Calculated properties

With a mean-field microkinetic model on RPBE//rev-vdW-DF2 (worse than guessing on published processes), we obtain for thermal ALD of Rh on the Rh(100) surface from alternating pulses of [RhCl(CO)$_2$]2 and H$_2$ (doses: 10 Pa for 2 s then 100 Pa for 10 s, with 5 s purges) (remark: this model missed its lab check; the model has no sink for the precursor's carbon, so any that stays limits growth; unlimited, CVD-like growth from an endless supply of gas) a net Rh growth per cycle (200 °C) of 9.4 atoms/nm², a net Rh growth per cycle (300 °C) of 330 atoms/nm² and a net Rh growth per cycle (400 °C) of 6300 atoms/nm².